Simulation summary

hexagonal W₂OsBe₃ [P6₃/mmc, no. 194] / DFT-PBE / volume 12 Å³/atom
Zr4CoP [P4/mcc] / DFT-r2SCAN / volume 19 Å³/atom
cubic Os₂HfAl [Fm-3m, no. 225] / DFT-r2SCAN / volume 15 Å³/atom
VP2O6 [I-42d] / r2SCAN+U / volume 15 Å³/atom